Calculated properties

r²SCAN predicts that the (100) Sr₂Pt₂Cd surface (space group Immm, orthorhombic) (thickness t = 6.8 Å) (remark: doubtful: it includes the strain energy of another functional's geometry) has a surface energy σ of 0.81 J m-2.
PBE gives the (001) B20 MnSi surface (thickness t = 6.8 Å) a surface energy σ of 2.04 J m-2.
PET-OMAD-S (machine-learned potential) gives the (001) MoAlB MAB phase surface (thickness t = 7.7 Å) a surface energy σ of 2.83 J m-2.
r2SCAN+rVV10 predicts that the (010) Nb₂Cr₂CN surface (space group P2₁/m, monoclinic) (thickness t = 4.6 Å) (remark: doubtful: it includes the strain energy of another functional's geometry) has a surface energy σ of 3.12 J m-2.
r²SCAN predicts that the (001) surface of stishovite (SiO2) (space group P42/mnm) (6.7 Å film) has a surface energy σ of 3.07 J m-2. As measured, SiO2 (phase not stated) has a mean surface energy of 0.2577 J/m² (powder, filler surface in air, sum of dispersion and polar components, gravimetric wetting measurement).
PBE predicts that the (10-10) ordered Cs₀.₅Rb₀.₅Cl surface (space group P-3m1, trigonal) (thickness t = 16.0 Å) (remark: doubtful: it includes the strain energy of another functional's geometry) has a surface energy σ of 0.16 J m-2.
MACE-MPA-0 (machine-learned potential) gives the (0001) corundum-type In₂O₃ surface (thickness t = 7.4 Å) a surface energy σ of 1.07 J m-2.
LDA predicts that the (111) L12 PtNi₃ surface (thickness t = 8.4 Å) (remark: doubtful: it includes the strain energy of another functional's geometry) has a surface energy σ of 2.30 J m-2.
PBE gives the (001) γ-Ni surface (thickness t = 5.2 Å) (remark: doubtful: it includes the strain energy of another functional's geometry) a surface energy σ of 2.25 J m-2. Experimentally, Ni (Fm-3m) has a mean surface energy of 1.9 J/m².
optB88-vdW predicts that the (100) surface of BaLaGaO4 (space group I4mm) (7.9 Å film) (remark: doubtful: it includes the strain energy of another functional's geometry) has a surface energy σ of 1.18 J m-2.
WC predicts that the (0001) surface of GaP (space group R-3m) (19.3 Å film) (remark: doubtful: it includes the strain energy of another functional's geometry) has a surface energy σ of 1.55 J m-2. In experiments on GaP (zinc-blende, F-43m), the surface energy is 1.9 J/m² ((110) face).
PBEsol gives the (10-10) surface of LiTlGe (space group P63mc) (7.8 Å film) a surface energy σ of 0.49 J m-2.
MS2 predicts that the (0001) surface of trigonal Te (space group P3121) (11.9 Å film) (remark: doubtful: it includes the strain energy of another functional's geometry) has a surface energy σ of 0.43 J m-2.
MS2 gives the (100) GaBi surface (space group P4/nmm, tetragonal) (thickness t = 4.7 Å) (remark: doubtful: it includes the strain energy of another functional's geometry) a surface energy σ of 0.50 J m-2.
vdW-DF-C09 gives the (001) face-centered cubic Ir surface (thickness t = 15.3 Å) (remark: doubtful: it includes the strain energy of another functional's geometry) a surface energy σ of 3.94 J m-2.
PBE predicts that the (11-20) ordered SnSe₀.₅Te₀.₅ surface (space group R-3m, rhombohedral) (thickness t = 4.4 Å) has a surface energy σ of 0.14 J m-2.